{"formula": "Sn4Pb2S4TeSe", "sg": "Cm", "xc": "r²SCAN", "mean distance from Pb to its 6 nearest neighbours [Å]": 3.084}
{"formula": "cadmium lead sulfide (Cd5PbS6)", "sg": "C2/m", "xc": "HSE", "mean distance from Pb to its 6 nearest neighbours [Å]": 2.894, "mean distance from Cd to its 6 nearest neighbours [Å]": 2.748}
{"formula": "PbSnGa6Pt4Ba4", "sg": "P1", "xc": "r²SCAN", "mean distance from Pb to its 6 nearest neighbours [Å]": 2.954}
{"formula": "Pb3GeO8", "sg": "P2", "xc": "r²SCAN", "mean distance from Pb to its 6 nearest neighbours [Å]": 2.181, "mean distance from Ge to its 6 nearest neighbours [Å]": 1.931}
{"formula": "SrPbHf2O6", "sg": "Cm", "xc": "HSE", "mean distance from Pb to its 6 nearest neighbours [Å]": 2.510, "mean distance from Sr to its 6 nearest neighbours [Å]": 2.505}
{"formula": "lead zirconium oxide (Pb2Zr3O8)", "sg": "C2/m", "xc": "HSE", "mean distance from Pb to its 6 nearest neighbours [Å]": 2.743}
{"formula": "SnPbCd3Se2Te3", "sg": "C2", "xc": "r²SCAN", "mean distance from Pb to its 6 nearest neighbours [Å]": 3.159, "mean distance from Cd to its 6 nearest neighbours [Å]": 3.012}
{"formula": "tin lead cadmium telluride (SnPb2CdTe4)", "sg": "P2/m", "xc": "GGA-PBEsol", "mean distance from Pb to its 6 nearest neighbours [Å]": 3.205, "mean distance from Sn to its 6 nearest neighbours [Å]": 3.105}
{"formula": "lithium tin lead iodide (Li4SnPbI8)", "sg": "P-1", "xc": "GGA-PBEsol", "mean distance from Pb to its 6 nearest neighbours [Å]": 3.198}
{"formula": "barium lead indium oxide (BaPbIn4O8)", "sg": "P2/m", "xc": "r²SCAN", "mean distance from Pb to its 6 nearest neighbours [Å]": 2.544, "mean distance from Ba to its 6 nearest neighbours [Å]": 2.633}